When C segregated to the coincidence interface between Ir(111) and Ti(0001) (areal solute density 1/1.02 nm⁻², commensurate 16:13 surface cells, θ = 13.9°, ε(Ti) = 2.7%, 2.7%) is calculated with RPBE (remark: not checked against measurements; an idealized interface, with no sites tried inside the Ti; the interface's composition is only metastable; a lower structure may exist), the E_seg at the most stable segregation site, relative to an interstitial site in bulk Ir (negative if bound) is -2.08 eV. When C at the coincidence interface between Ir(111) and bilayer graphene (0.83 nm² per solute atom, 13:16 coincidence of surface unit cells, 13.9° in-plane rotation, strain in graphene of -0.5% and -0.5%) is calculated with rev-vdW-DF2 (remark: not checked against measurements; an idealized interface, with no sites tried inside the graphene), the E_seg at the most stable segregation site, relative to an interstitial site in bulk Ir (negative if bound) is -2.02 eV.